Computed values

Task: estimate the DFT-PBE result for hexagonal BiMn2Sb (No. 187).
Answer: density of states within about 0.2 eV of the Fermi energy 0.538 states/eV per atom, average vF 4.959 10⁵ m/s, spin polarization ratio near the Fermi energy 0.78 % and largest on-site spin moment 3.419 Bohr magnetons